## 6H-perovskite Ba₃Ir₂O₉Ti
r²SCAN results
Ba 5d partial density of states at the Fermi level per eV per Ba atom: 0.037
Ti 3d partial density of states at the Fermi level per eV per Ti atom: 0.082
Ir 5d partial density of states at the Fermi level per eV per Ir atom: 1.02
O 2p partial density of states at the Fermi level per eV per O atom: 0.17

## Ag₄Al₂Y (I4/mmm, tetragonal)
r²SCAN results
Y 4d partial density of states at the Fermi level per eV per Y atom: 0.95
Ag 4d partial density of states at the Fermi level per eV per Ag atom: 0.055
Al 3p partial density of states at the Fermi level per eV per Al atom: 0.37